DFT results

K2Pd3S4 (Fddd) was studied in DFT-r2SCAN, where its density equals 4.13 g/cm³, its energy above competing phases equals -33 meV/atom and its cohesive energy equals 3.71 eV/atom. Within DFT-r2SCAN, LaRu2Ga2B (P4/mmm) is found to have a formation energy of -0.68 eV/atom. Within DFT-r2SCAN, Cs2LiPS4 (Cmc21) is found to have a calculated band gap of 2.99 eV. Within DFT-HSE06, Ba2ZnMoO6 (P-3m1) is found to have a calculated least direct gap of 3.73 eV, a density of 5.92 g/cm³ and an energy above competing phases of 172 meV/atom.